{"compound": "orthorhombic RhPt₅", "space_group": "Cmmm", "method": "DFT (PBEsol)", "near-Fermi-level density of states (DOS, window half-width ≈ 0.2 eV) [states/eV per atom]": 1.823, "G_VRH [GPa]": 85.77, "modulus of elasticity (Hill average) [GPa]": 234.2, "Poisson's ratio (Voigt–Reuss–Hill average)": 0.365, "aggregate compressional wave velocity VP [km/s]": 4.470, "polycrystalline transverse sound velocity [km/s]": 2.061}
{"compound": "tetragonal AgAlTe₂", "space_group": "I4̄2d", "system": "(100) plane strained biaxially by +1.5%", "method": "optB86b-vdW", "computed band gap [eV]": 1.10, "observed": "unstrained AgAlTe2 (chalcopyrite, I-42d): band gap = 2.27 eV (300 K)"}
{"compound": "tetragonal Sr₄PbSe₅", "space_group": "I4/mmm", "method": "DFT (PBEsol)", "me* [m_0]": 0.18}
{"compound": "monoclinic Pt₃AgNi₄", "space_group": "P2/m", "method": "PET-OMat-S (machine-learned potential)", "cell volume per atom [Å³ per atom]": 13.6}